1. InGa6P7 (Imm2), biaxially strained by +2.4% in the (001) plane, cell otherwise fixed: GFN1-xTB (tight binding) energy relative to the unstrained cell 12.24 meV/atom, mean in-plane stress, positive in tension 3.393 GPa
2. MgZn3SeTe3 (Pmm2): PBEsol (remark: without LO-TO splitting) top optical phonon 277 cm⁻¹